Calculated properties

At the r2SCAN+rVV10 level, the ligand transfer F* + SiH4 → H* + SiH3F, which hands H to a top Hf atom (originally bonded to 5 F and 3 O) on fluorine-terminated m-HfO₂(1̄11) with a F surface density of 18.3 nm⁻² (1.31 nm² cell) (remark: the starting site has a lower form; the surface is metastable, as it has a lower form) shows a transition-state Bader charge of the reacting Hf atom of 2.74 e, a transition-state Bader charge of the reacting F atom of -0.82 e, a transition-state Bader charge of the reacting Si atom of 2.89 e and a transition-state Bader charge of the reacting H atom of -0.60 e.